Simulation summary

Ga₂ZnMg₃P₂N₈ (P1)
functional: DFT (PBEsol)
me*: 0.31 m_e

MnAsS₄ (C2/m), 2D slab, 2 layers
functional: HSEsol
magnetic moment per atom: 0.39 μB/atom

AlSb(010) slab (Cm), 9.6 Å film
functional: r2SCAN meta-GGA
average DOS within approximately ±0.2 eV of the Fermi level: 0.186 states/eV per atom

Rh14CuAl (P4/mmm), neutral Rh vacancy (site 1 of 5), 32-atom cell
functional: N12
average DOS within approximately ±0.4 eV of the Fermi level: 1.351 states/eV per atom

Nb₂Ta₄C₃ (P31m), neutral nitrogen interstitial defect, 27-atom cell, from the pure elements
functional: r2SCAN meta-GGA
formation enthalpy: -1.76 eV

rhombohedral AlBiO₃ (R3c), gallium incorporated on the bismuth sublattice, 1 in 8
functional: LAK
calculated widest band gap in the vicinity of the Fermi level: 3.638 eV
calculated E_gap (HOMO-LUMO): 3.638 eV

V₅KS₈ (C2/m), neutral missing sulfur atom (site 4 of 4), 28-atom cell
functional: DFT (PBEsol)
average DOS within approximately ±0.4 eV of the Fermi level: 0.617 states/eV per atom
total spin moment ms of the cell: 0.000 μ_B
highest spin magnetic moment among all atomic sites: 0.000 μ_B

RhRuMoW (Pmmm), neutral ruthenium-on-tungsten antisite, 32-atom cell
functional: DFT (PBEsol)
average DOS within approximately ±0.4 eV of the Fermi level: 0.774 states/eV per atom